Simulation summary

| formula | functional | remark | thermochemical threshold E_th(0 K) [eV] |
|---|---|---|---|
| gas-phase ion-pair formation e⁻ + SiMe2 → SiMe⁺ + CH3⁻ + e⁻ | r²SCAN-D4//ωB97X-D3(BJ) | not checked against measurements | 10.21 |